{"compound": "PrInS2", "space_group": "R-3m, no. 166", "method": "derived from a search for surface states (r2SCAN+rVV10)", "remark": "4f levels left out", "bulk bandgap retention at the surface with a semilocal functional [%]": 100}